Task: estimate the DFT-LDA result for 1T-PdSe₂.
Answer: DOS within ~0.2 eV of EF 0.411 states/eV per atom and mean Fermi velocity ⟨vF⟩ 5.568 10⁵ m/s

Task: estimate the r2SCAN meta-GGA result for a neutral nickel vacancy defect (Vac_{Ni}) (next to 1 Ge and 11 Ni) in GeNi₈ in I4/mmm (27-atom supercell).
Answer: mean outward displacement of first-shell atoms from the defect site -0.024 Å and largest atomic shift in the host crystal 0.056 Å

Task: estimate the r2SCAN+D3(BJ) result for Ru substituting for Ta (site 2 of 2) in 4Hb-TaSe2 in P63/mmc (1 in 12).
Answer: substitutional energy 0.85 eV

Q: What does vdW-DF-cx give for a (100) film of La2Rh2Pd (about 9 Å thick (on the ordered crystal's own axes), with Lu for the outermost La)?
A: The DOS within ~0.2 eV of EF is 0.776 states/eV per atom.

Q: What does DFT-LDA give for the (112̄0) CSnY₂ surface in R3̄m (slab thickness = 7.2 Å) (remark: doubtful: it includes the strain energy of another functional's geometry)?
A: The E_surf is 1.35 J/m².

Task: estimate the HSE06 hybrid DFT result for the (010) Fe₂NiPdPt₂ surface in Cm (slab thickness = 7.6 Å) (remark: doubtful: it includes the strain energy of another functional's geometry).
Answer: E_surf 1.89 J/m²

Q: What does r2SCAN+SOC give for the (100) surface of TiIn3 in I4/mmm (6.2 Å film) (remark: doubtful)?
A: The DOS within ~0.2 eV of EF is 0.945 states/eV per atom.

Task: estimate the r2SCAN+D3(BJ)-ATM result for Ba substituting for K in perovskite KVF3 in Pm-3m (1 in 8) (remark: not the ground state).
Answer: calculated largest energy gap near the Fermi level 1.345 eV and calculated occupied-unoccupied gap 0.000 eV

Task: estimate the SG4 result for the (100) C₅Hf₄Ti surface in I4/m (slab thickness = 10.8 Å).
Answer: E_vac − EF 3.66 eV

Task: estimate the MACE-MPA-0 (machine-learned potential) result for O₇Sr₂Ta₂ in C2/m.
Answer: bulk modulus B 75 GPa

Task: estimate the DFT (PBEsol) result for a neutral oxygen vacancy defect (Vac_{O}) in OSc₃Sn in Pm3̄m (35-atom supercell).
Answer: DOS within ~0.4 eV of EF 0.907 states/eV per atom

Q: What does r2SCAN+SOC give for a neutral interstitial carbon atom (Cᵢ) in Si₆VW₂ in C222 (36-atom supercell)?
A: The DOS within ~0.4 eV of EF is 0.228 states/eV per atom.

Task: estimate the r2SCAN+SOC result for a neutral ruthenium vacancy defect (Vac_{Ru}) in B₂NiRu₂ in P4/mbm (vs. pure elements, 40 atoms/cell).
Answer: ΔEf 1.36 eV

Task: estimate the r2SCAN+rVV10 result for Br₆CsMn₂Rb in P6̄m2 (remark: not the ground state).
Answer: average electron effective mass 1.31 m_e

Q: What does r2SCAN+rVV10+SOC give for Al₆InSb₇ in R3m (remark: doubtful: it includes the strain energy of another functional's geometry)?
A: The E_f is -0.22 eV per atom.

Task: estimate the r2SCAN meta-GGA result for the (100) LaSeSn surface in P4/nmm (slab thickness = 8.4 Å) (remark: doubtful).
Answer: E_vac − EF 4.10 eV

Task: estimate the DFT (PBEsol) result for AlCoO₄ in Cmmm.
Answer: magnetization M 0.31 μB per atom

Q: What does HSE06 hybrid DFT give for AgAu₈ in I4/mmm (remark: doubtful: it includes the strain energy of another functional's geometry)?
A: The E_f is -0.02 eV per atom.

Q: What does HISS give for the (001) Ge₂NaO₆Sc pyroxene surface (slab thickness = 10.7 Å)?
A: The electron affinity χ is 3.25 eV.

Q: What does vdW-DF-C09 give for a (001)-oriented film of Co₇Ti₂ (thickness of about 12 Å, with substitution of the outermost Co by Ir)?
A: The DOS within ~0.2 eV of EF is 1.463 states/eV per atom, the spin polarisation of the electronic states near the Fermi level is -14.29 % and the largest atomic spin magnetic moment is 1.157 Bohr magnetons.

Task: estimate the rev-vdW-DF2 result for HfInPd₂ in P4/mmm ((001) biaxial strain ε∥ = +1.6%, ordered-cell indexing).
Answer: DOS within ~0.4 eV of EF 0.538 states/eV per atom

Task: estimate the PET-OMAD-S (machine-learned potential) result for the (110) surface of Y4Sc3 in I4/mmm (12.1 Å film).
Answer: E_surf 0.92 J/m²

Task: estimate the r2SCAN meta-GGA result for Te substituting for S in stannite Cu2ZnSiS4 in I-42m (1 in 16).
Answer: calculated largest energy gap near the Fermi level 1.299 eV and calculated occupied-unoccupied gap 1.299 eV
In the lab, undoped Cu2ZnSiS4 (α, orthorhombic) shows a band gap of 3.04 eV.

Task: estimate the r2SCAN meta-GGA result for a (100) film of Ti2Pd2In (about 11 Å thick (on the ordered crystal's own axes), with Cu for the outermost Pd) (remark: doubtful: the cells may be in different spin or electronic states, so their differences needn't come from the stated change).
Answer: DOS within ~0.2 eV of EF 0.748 states/eV per atom

Task: estimate the r2SCAN meta-GGA result for an atomically thin sheet of CaCl₆Mn in C2 (1-layer).
Answer: largest atomic spin magnetic moment 2.998 Bohr magnetons

Q: What does r2SCAN meta-GGA give for a neutral zinc vacancy defect (Vac_{Zn}) (next to 4 Ir, 1 Sr and 5 Zn) in Ir₅SrZn₇ in C2 (26-atom supercell)?
A: The DOS within ~0.4 eV of EF is 0.550 states/eV per atom.

Task: estimate the r2SCAN+rVV10 result for a boron-for-nickel substitution (B_{Ni}) in Ba₃NiO₄ in R3̄c (1 in every 4 substituted).
Answer: M_tot per cell 5 Bohr magnetons and largest atomic spin magnetic moment 1.281 Bohr magnetons

Q: What does r2SCAN meta-GGA give for LaMgPd₄Sc₂ in R3̄m?
A: The volume per atom is 19.8 A^3/atom.

Q: What does r2SCAN+rVV10 give for the (100) LaNiP₂Rh surface in P4/nmm (slab thickness = 6.1 Å)?
A: The E_surf is 1.44 J/m².

Task: estimate the HISS result for the (010) Al₂Ga₃P₄Sb surface in Cm (slab thickness = 7.9 Å).
Answer: calculated minimum direct band gap 2.229 eV

Task: estimate the PET-OMat-S (machine-learned potential) result for BaPdBiSb in Cmcm.
Answer: volume per atom 30.4 A^3/atom

Q: What does mBEEF give for Mg₃MoO₆ in R3̄?
A: The calculated largest energy gap near the Fermi level is 2.791 eV and the calculated occupied-unoccupied gap is 2.791 eV.